First-principles data

We ran r2SCAN meta-GGA on Pd5CuCd4 in P4/mmm and found that its cell length a is 3.050 angstrom, its length of lattice vector c is 17.50 angstrom, its theoretical density is 10.66 g/cm^3, its mean nearest-neighbor separation is 2.757 angstrom, its shortest Pd–neighbor distance in the first coordination shell is 2.602 angstrom and its maximum distance from Pd to its first-shell neighbors is 3.050 angstrom.